Calculated properties

Calculations on a 3-layer stack of H-MoTe2 in AbA BaB AbA stacking (sites lettered from the bottom, anions in capitals) with optB86b-vdW (remark: not checked against measurements) yield a ΔV (electrostatic potential averaged over atomic sites, layer 2 − layer 1, counted from the bottom) of 9.1 mV and a ΔV (electrostatic potential averaged over atomic sites, layer 3 − layer 2, counted from the bottom) of -9.1 mV.
Calculations on 5L WSe2 (AbA BaB AcA BaB AbA) (sites lettered from the bottom, anions in capitals) with rev-vdW-DF2 with spin-orbit coupling (remark: not checked against measurements) yield a ΔV (electrostatic potential averaged over atomic sites, layer 2 − layer 1, counted from the bottom) of 8.8 mV, a ΔV (electrostatic potential averaged over atomic sites, layer 3 − layer 2, counted from the bottom) of -49.5 mV, a ΔV (electrostatic potential averaged over atomic sites, layer 4 − layer 3, counted from the bottom) of 49.5 mV and a ΔV (electrostatic potential averaged over atomic sites, layer 5 − layer 4, counted from the bottom) of -8.8 mV.